Calculated properties

formula & system & method & remark & ¹¹⁵In isotropic hyperfine constant [MHz] & axial hyperfine parameter b for indium-115 (with A∥ = a + 2b) [MHz] \\
\hline
bixbyite indium oxide & complex of fluorine in an interstitial position and molybdenum at the indium position, charge +1, spin 1/2, on the In site with 6 O at a mean 2.19 Å, about C1 symmetry, nucleus: In with 6 O at 2.16 to 2.25 Å, 3.42 Å from the atom with the most spin & PBEsol on HSE06 geometries & the isotropic part lacks core polarization & 294 & 2.52 \\